Computed values

Formula  Space group  Case  Method  Result
In2Si2O7  C2/m  -3% biaxial strain in the (100) plane  LDA  energy relative to the unstrained cell 15.89 meV/atom; mean in-plane stress, positive in tension -7.157 GPa
PdFeCo3Ni3  P4mm  -  PBEsol  density of states within about 0.2 eV of the Fermi level 1.183 states/eV per atom; spin polarisation near the Fermi level -70.69 %; largest spin moment on one atom 2.700 μB
CdZn4Se5  I-4m2  ε_[110] = +1.6%, uniaxial  PBE  energy relative to the unstrained cell 0.751 meV/atom; uniaxial stress, positive in tension 0.681 GPa
Hf3SSe5  R3  (0001) biaxial strain, ε = +1%  optB88-vdW  volume 25.6 Å³/atom